Computed values

Within GGA-PBEsol, YPdAl in P31m, no. 157 is found to have a lattice constant a of 7.066 angstrom and a lattice constant c of 4.025 angstrom.

Within r2SCAN+D3(BJ), Cl substituting for S (next to 3 Hf) in Hf2ZrS2Se4 in P3m1 (12.5% Cl) is found to have a lattice constant a of 3.710 angstrom, a lattice constant c of 18.28 angstrom, a ⟨d⟩ from the doped site to its 3 NNs of 2.675 angstrom and a change in average atomic volume of -0.190 %.

Within r²SCAN, Fe substituting for Pd in ThPd4Al8 in C2/m (1 in 8) is found to have a lattice constant a of 10.35 angstrom, a b of 8.844 angstrom, a lattice constant c of 5.369 angstrom, a ⟨d⟩ from the doped site to its 10 NNs of 2.604 angstrom and a change in average atomic volume of -1.508 %.

InBPSb in R3m was studied in r²SCAN, where its lattice constant a equals 3.929 angstrom and its lattice constant c equals 19.68 angstrom.

Within GGA-PBEsol, RuCoPtNi in P4mm is found to have a lattice constant a of 2.625 angstrom, a lattice constant c of 7.141 angstrom, a density of 13.97 g cm⁻³, a mean nearest-neighbour distance of 2.547 angstrom and a shortest interatomic contact of 2.510 angstrom.

SnSi₅Ge₆ in Pmm2, no. 25 was studied in GGA-PBEsol, where its lattice constant a equals 3.987 angstrom, its b equals 11.99 angstrom and its lattice constant c equals 5.635 angstrom.

Within GGA-PBEsol, AlBP2 in C2/m is found to have a lattice constant a of 11.88 angstrom, a b of 3.417 angstrom, a lattice constant c of 6.209 angstrom, a density of 2.663 g cm⁻³, a mean nearest-neighbour distance of 2.007 angstrom and a conventional unit-cell parameter β of 99.04 °.

Ga₃P₂N in Cmc2₁, no. 36 was studied in GGA-PBEsol, where its lattice constant a equals 10.86 angstrom, its b equals 6.234 angstrom, its lattice constant c equals 5.905 angstrom, its density equals 4.737 g cm⁻³, its mean nearest-neighbour distance equals 2.095 angstrom and its average distance from P to its 4 nearest neighbors equals 2.348 angstrom.

Within GGA-PBEsol, delta-WN is found to have a lattice constant a of 2.845 angstrom, a lattice constant c of 2.882 angstrom, a density of 16.26 g cm⁻³, a mean nearest-neighbour distance of 2.185 angstrom and a shortest interatomic contact of 2.185 angstrom. In experiments on it, a = 2.893, c = 2.826 Å (simple hexagonal, 298 K) and the density is 15.94 g/cm³ (hexagonal).

Within GGA-PBEsol, Al substituting for Si (4-fold site) in MnSi2O5 in C2/c (1 in 8) is found to have a lattice constant a of 6.758 angstrom, a b of 7.950 angstrom, a lattice constant c of 6.735 angstrom, a ⟨d⟩ from the doped site to its 4 NNs of 1.745 angstrom and a change in average atomic volume of 2.097 %.

Ru₂GaBi in P2₁, no. 4 was studied in GGA-PBEsol, where its lattice constant a equals 5.066 angstrom, its b equals 5.117 angstrom, its lattice constant c equals 5.070 angstrom, its density equals 12.15 g cm⁻³, its mean nearest-neighbour distance equals 2.573 angstrom and its conventional unit-cell parameter β equals 91.35 °.

HfNb₂Mo₃N₆ in P-6m2, no. 187 was studied in r²SCAN, where its lattice constant a equals 2.951 angstrom and its lattice constant c equals 16.69 angstrom.